Calculated properties

formula & system & functional & remark & result \\
\hline
the reaction CCHCHCHCCH2CH2CHO* + O* → CCHCHCHCCH2CH2CO* + OH* on Rh(111) & - & RPBE//rev-vdW-DF2 & not checked against measurements & energy of reaction with all species adsorbed separately -0.46 eV \\
Re(0001) with 1.0 O per nm² on its terrace & etch step *ReO + *O → ReO2(g) (the Re is an adatom, and takes O from the terrace), 1.05 nm² cell & r2SCAN+rVV10 & not checked against measurements & reaction energy to the adsorbed products, before desorption 0.35 eV; ΔE$_r$ to the lowest-energy adsorbed product found -0.16 eV \\
bare copper(111) & reaction benzotriazole → C6H4N3* + H* (by C-H scission), 0.88 nm² periodic slab model & optB88-vdW//r2SCAN+rVV10 & not checked against measurements & final-state energy with products adsorbed, relative to reactants at infinite separation -0.30 eV \\
amorphous hydrogenated silicon carbonitride (a-SiCN:H) containing 39 at.% hydrogen (Si$_{36}$N$_{22}$C$_{28}$H$_{54}$ model) & reaction Si-C + NH3 → Si-NH2 + H-C of one molecule with one Si-C bond, attack on Si bonded to 1 N and 3 C, cleaving one typical 1.9 Å bond to C that carries 1 H and 3 Si, at 104°, 110° and 121° to that bond & rev-vdW-DF2 on r2SCAN+rVV10 geometries & the same calculation in r2SCAN+rVV10 missed its lab check on reaction energies; the glass is a bond-switching model & reaction energy relative to the gas-phase molecule and the pristine glass (negative = exothermic) 1.73 eV \\
W(110) with 3.5 F/nm² on the terrace & etch step *WO + *F → WOF(g) (the W is an adatom, and takes F from the terrace), in-plane supercell area: 1.13 nm2 & RPBE//r2SCAN+rVV10 & not checked against measurements; the open-shell product is less sure & reaction energy to the separated products 4.14 eV; desorption energy of the volatile product 5.06 eV \\
Co(CO)(NO)(a) → Co(NO)(a) + CO(a), CoAl(110), Al/Co termination & - & RPBE//rev-vdW-DF2 & this method puts whole depositions too far uphill & energy of reaction with all species adsorbed separately -0.47 eV \\
OH-terminated α-cristobalite SiO$_2$(101), 4.9 single SiOH/nm² & reaction O-SiH2(NEt2)* + H → O-SiH2* + HNEt2 (ligand's removal by a hydrogen atom; following O-H* + SiH2(NEt2)2 → O-SiH2(NEt2)* + HNEt2; the grafted Si is bonded to one O of the surface), 1.63 nm² simulation cell & ωB97M-V//r2SCAN+rVV10 & not checked against measurements & reaction energy after desorption of the gaseous product, relative to the separated reactants 0.45 eV \\
cyclo[C(C(CH)(CH$_2$))CCHC(CH$_3$)CHCH]_ad + O_ad → cyclo[C(C(CH)(CH$_2$))CCHC(CH$_2$)CHCH]_ad + OH_ad on the (10$\bar{1}$5) surface of Ru & - & r2SCAN+rVV10//rev-vdW-DF2 & not checked against measurements & energy of reaction with all species adsorbed separately -0.08 eV \\
AlHCl_ads → AlH_ads + Cl_ads on aluminum-terminated RuAl(100) & - & r2SCAN+rVV10//rev-vdW-DF2 & this method puts whole depositions too far uphill & energy of reaction with all species adsorbed separately 0.29 eV \\
reaction Ru(CH3NC(CH3)NCH2)(Me-amd)(CO)2* → Ru(Me-amd)(CO)2* + CH3NC(CH3)NCH2* on Ru/Si-terminated CsCl-type RuSi(110) & Me-amd: N,N'-dimethylacetamidinate & r2SCAN+rVV10//rev-vdW-DF2 & this method puts whole depositions too far uphill & energy of reaction with all species adsorbed separately -0.78 eV \\
the reaction CHNH* → CNH* + H* on Ni/Si-terminated NiSi(010) (axes b < a < c) & - & rev-vdW-DF2 & not checked against measurements & energy of reaction with all species adsorbed separately 0.60 eV \\
elementary step SiI$_3$N(C(CH$_3$)(NCH$_3$))(CH$_3$)* → SiI$_3$* + Me-amd* over Si-terminated IrSi(011) in the b < a < c setting & Me-amd: N,N'-dimethylacetamidinate & rev-vdW-DF2 & not checked against measurements; a lower, chelated state may have been missed & energy of reaction with all species adsorbed separately -1.99 eV \\
non-crystalline Al$_2$O$_3$ with 7.2 surface OH groups per square nanometer & reaction BuNH2 → C4H10N* + H* (by N-H scission; BuNH2 = butylamine), 1.11 nm² periodic slab model & ωB97M-V//r2SCAN+rVV10 & not checked against measurements; one patch of a glass that a learned potential made; the slab has a lower form & final-state energy with products adsorbed, relative to reactants at infinite separation -0.41 eV \\
SiF$_2$I_ads → SiF$_2$_ads + I_ads on silicon-terminated Mo$_3$Si(110) & - & optB88-vdW//rev-vdW-DF2 & not checked against measurements & energy of reaction with all species adsorbed separately 0.22 eV \\
the reaction SiH2I* → SiHI* + H* on Ni-terminated δ-Ni2Si(100) (axes b < a < c) & - & RPBE//rev-vdW-DF2 & not checked against measurements; a pose with a barely broken bond is lower & energy of reaction with all species adsorbed separately 0.22 eV \\
reaction Ir(EtCp)* + H* → Ir* + EtCpH* on Al/Ir-terminated IrAl(110) & EtCpH: 1-ethylcyclopentadiene & optB88-vdW//rev-vdW-DF2 & this method puts whole depositions too far uphill & energy of reaction with all species adsorbed separately 1.09 eV \\
a-Si$_3$N$_4$ slab terminated by NH$_2$ (4.3 nm⁻²) and NH (4.3 nm⁻²) & reaction [C5HF6O2]* + MoCl5 → Cl* + [C5HF6O2]MoCl4 at a full inhibitor layer of hexafluoroacetylacetone (enol) (bound by Hhfac + NH2* → C5HO2F6* + NH3; 1.7 per nm²), less one molecule per cell,, 1.16 nm² periodic slab model & HSE06-D3(BJ)//r2SCAN+rVV10 & not checked against measurements; its edge-sharing tetrahedra may be unusually reactive; its electronic state is in doubt; one patch of a glass that a learned potential made; other bonds change too; the slab has a lower form & final-state energy with products adsorbed, relative to reactants at infinite separation -1.01 eV \\
Si$_{0.5}$Ge$_{0.5}$(100)-(2×1):H (one H per dimer atom) & etch step (*Ge)(*GeH)(*Si)SiH + H(g) → (*GeH)(*Si)SiH2 + *Ge• (H• breaking the Si-Ge back bond, from the Si side), at a site with one Si that starts bonded to H at 1.49, Si at 2.36, Ge at 2.40 and Ge at 2.45 Å, whose 2.40 Å bond breaks, 1.22 nm² cell & rev-vdW-DF2//r2SCAN+rVV10 & not checked against measurements; one random arrangement of the alloy & E(product) − E(separated reactants) -1.21 eV \\
conversion of adsorbed MoO$_2$(NH$_3$)Cl$_2$ to adsorbed MoO$_2$(HCl)(NH$_2$)Cl on Mo/N-terminated β-Mo$_2$N(001) & - & r2SCAN+rVV10//rev-vdW-DF2 & this method puts whole depositions too far uphill & energy of reaction with all species adsorbed separately 1.36 eV \\
CH$_3$* -> CH$_2$* + H* on RhSi(011) with the MnP structure, Si-terminated, in the b < a < c setting & - & rev-vdW-DF2 & not checked against measurements & energy of reaction with all species adsorbed separately 0.80 eV \\
reaction Ta((CH3)3CN)(N(CH3)2)3(NH)* → Ta((CH3)3CN)(N(CH3)2)3* + NH* on N-terminated ε-TaN(10-11) & - & RPBE//rev-vdW-DF2 & this method puts whole depositions too far uphill & energy of reaction with all species adsorbed separately -0.69 eV \\
CH$_3$NH* → CH$_3$* + NH* on Al-terminated Al$_3$Ti(110) & - & rev-vdW-DF2 & not checked against measurements & energy of reaction with all species adsorbed separately -0.40 eV \\
the reaction Ti(cyclo[CCHCHCHCH])(N(CH3)2)3* → Ti(N(CH3)2)3* + cyclo[CCHCHCHCH]* on Si-terminated C54-TiSi2(111) & - & optB88-vdW//rev-vdW-DF2 & this method puts whole depositions too far uphill; the surface itself rearranges & energy of reaction with all species adsorbed separately -0.13 eV \\
hydrogenated amorphous silicon carbide (SiC:H) with 42% H (modelled as Si40C44H60) & reaction Si-Si + HF → Si-F + H-Si of one molecule with one Si-Si bond, at one 2.48 Å bond picked as typical, with the attacked Si bonded to 3 C and 1 Si, and the leaving Si to 3 C and 1 Si at angles of 99°, 107° and 110° to the bond & r2SCAN on r2SCAN+rVV10 geometries & the same calculation in r2SCAN+rVV10 missed its lab check on reaction energies; the glass is a bond-switching model & reaction energy relative to the gas-phase molecule and the pristine glass (negative = exothermic) 0.20 eV \\